Task: estimate the r²SCAN result for gadolinium disilicate in P2_1/c.
Answer: gap slope with pressure 45.4 meV/GPa, computed gap slope with log volume -6.15 eV, computed least direct gap slope with log volume -6.25 eV, log moment slope with log volume 0.01 and hydrostatic bulk modulus 136 GPa

Q: What does HSE06 give for Ba2CoNbO6 in I4/mmm?
A: The sizes of the largest moments within atomic spheres (Co) is 3.06 μB and the sizes of the largest moments within atomic spheres (O) is 0.17 μB.

Q: What does r2SCAN+rVV10 give for C18H22Br4Hg2S2 in P-1?
A: The electrons per atom (filled shells, Br 4p) is 5.6 and the band centre from the valence band top (filled shells, Br 4p) is -1.15 eV.

Q: What does r²SCAN give for LaY2Al in P4/mmm (remark: metallic, and in good metals electrons carry most of the heat)?
A: The bulk over shear modulus is 1.58, the longitudinal sound speed is 4.00 km/s, the transverse sound speed is 2.34 km/s, the mean sound speed is 2.60 km/s, the Debye temperature is 250 K and the minimum lattice thermal conductivity is 0.51 W/(m K).